First-principles data

When Li2GaAlO4 (#82) is calculated with LDA+U, the V/N is 10 Å³/atom.
We ran PET-OMAD-S (machine-learned potential) on Hf2ZrGeO8 (#82) and found that its V/N is 11 Å³/atom.
When Ru2PtAl3 (#65) is calculated with MS-B86bl, the V/N is 14 Å³/atom.
We ran PET-OMAD-S (machine-learned potential) on Ti4Pt4SnSi3 (#121) and found that its V/N is 17 Å³/atom.